adsorbate-free Ru(0001), Ru atom (bonded to 7 C, and to 3 Ru of the surface) of intact adsorbed tricarbonyl(2,3-dimethylbutadiene)ruthenium, adsorbate coverage of 0.99 per nm² by r2SCAN ΔSCF on r2SCAN+rVV10 geometries (remark: its lab check passed, but had no case like this; at best metastable, as a reacted form is lower; less sure for a transition metal in a compound) => core-level Ru 3d5/2 binding energy (from the Fermi level, calibrated to one measured line) 280.61 eV, core-level Ru 3d5/2 binding-energy shift (relative to the substrate's own line) 0.62 eV, initial-state part of the Ru 3d5/2 shift (relative to the substrate's own line) 0.10 eV, final-state (screening) part of the Ru 3d5/2 shift (relative to the substrate's own line) 0.52 eV
tetragonal MgF2, interstitial Si atom (Si_i) by HSE06 (remark: the guest may have taken a host atom's site) => distance from the Si atom to its nearest neighbour, F (charge -1) 1.73 Å